Simulation summary

crystal	symmetry	theory	shear elastic modulus [GPa]	Young's modulus [GPa]
CaHf2B6	P6/mmm	DFT-r2SCAN	193	439
wollastonite (CaSiO3)	P-1	DFT-r2SCAN	51	131
Cd7Hg7GdLiTe8Se8	P1	r2SCAN+rVV10	12	32
Fe6GeAs	P-6m2	DFT-r2SCAN	52	138